First-principles data

According to r2SCAN+rVV10, the reaction Zn-O-H* + LaCp3 → Zn-O-La(C5H5)2* + CpH (next cycle's ligand exchange; following O-H* + ZnMe2 → O-ZnMe* + CH4 and then O-ZnMe* + H2O → O-Zn(OH)* + CH4; the grafted Zn is bonded to one O and one OH of the surface) on α-cristobalite SiO2(101) with 4.9 single silanols per nm² (1.63 nm² cell) (remark: other bonds change too) has a calculated gap between the highest occupied and lowest unoccupied levels of the thin slab at the transition state (surface states included) of 3.60 eV and a calculated electronic gap of the thin slab model with its surface states following the reaction and release of any volatile product of 4.00 eV.